DFT results

Calculations on the (100) surface of Ni3Cu4 intermetallic [C2/m] (8.2 Å film) with BEEF-vdW (remark: doubtful: it includes the strain energy of another functional's geometry) yield a surface energy per unit area of 1.68 J/m^2.
When undoped CuGaTe2 (chalcopyrite, I-42d) is measured, the band gap is 1.23 eV. Calculations on Fe substituting for Cu in chalcopyrite CuGaTe2 [I-42d] (1 in 8) with HSE06 yield a calculated largest gap near E_F of 1.116 eV, a calculated HOMO-LUMO gap of 1.116 eV, a M_tot per cell of 3 μ_B and a largest single-site spin moment (m_max) of 2.902 μ_B.
Calculations on the (11-20) surface of Hf2InC [R3m] (4.9 Å film) with r2SCAN+SOC yield a WF of 3.66 eV.
With r2SCAN, we obtain for a neutral Ta-on-Ir antisite (site 1 of 2) in TaWIr6 [P4/mmm] (32-atom cell, from the pure elements) a defect formation energy of 0.26 eV.
Calculations on the (100) surface of NiAg2Al4 intermetallic [I4mm] (4.3 Å film) with r2SCAN (remark: doubtful: it includes the strain energy of another functional's geometry) yield a surface energy per unit area of 1.33 J/m^2.
With HSE06, we obtain for vanadium on the ruthenium site in ruthenium oxide (RuO2) [Pa-3] (1 in 8) a near-Fermi-level density of states (DOS, window half-width ≈ 0.4 eV) of 0.321 states/eV per atom.
With PBEsol, we obtain for the (100) surface of TiMn2Ga3 [Cmmm] (3.8 Å film) (remark: doubtful) an average nearest-neighbour interatomic distance of 2.542 angstrom, a slab thickness between the outermost nuclei of 2.195 angstrom and a shortest interatomic distance of 2.481 angstrom.
With PBEsol, we obtain for Ag substituting for Pd (site 2 of 2) in NaPd3Ge2 [Imma] (1 in 18) a near-Fermi-level density of states (DOS, window half-width ≈ 0.4 eV) of 0.239 states/eV per atom.